First-principles data

BeAl2SiN4 in Pc by r2SCAN -> magnetic moment 0.0 μB/atom
3R-Ta$_2$CS$_2$ by r2SCAN -> magnetic moment 0.0 μB/atom
Zr3Sn2ON in P2/m by r2SCAN -> magnetic moment 0.0 μB/atom
Sn3Ge in I-42d by r2SCAN -> magnetic moment 0.0 μB/atom
Li$_2$Pd$_3$AuH$_3$ in No. 189 by r2SCAN+rVV10 -> magnetic moment 0.0 μB/atom
RbK₃Lu₃HfO₇N in Pmn2₁, #31 by r2SCAN+rVV10 -> magnetic moment 0.0 μB/atom
GdZr6TaO16 in I-4m2 by r2SCAN (remark: the magnetic order is undecided) -> magnetic moment 0.3 μB/atom
Zr$_3$Tl$_2$B$_4$ in No. 12 by r2SCAN -> magnetic moment 0.0 μB/atom
Be$_2$B$_2$PN$_5$ in No. 5 by r2SCAN -> magnetic moment 0.0 μB/atom
CoTe$_3$ in No. 204 by r2SCAN -> magnetic moment 0.4 μB/atom
WPrN₃ in R3c by r2SCAN (remark: 4f moments left out) -> magnetic moment 0.0 μB/atom
Nb$_5$WOs$_2$ in No. 115 by r2SCAN -> magnetic moment 0.0 μB/atom